Q: What does DFT-r2SCAN give for Lu₂Ru₃Zn in P6₃/mmc, No. 194?
A: The volume is 17.2 Å³ per atom.

Q: What does DFT-PBE give for Li₂La₂CS₂ in R3̄m, No. 166?
A: The volume is 20.2 Å³ per atom.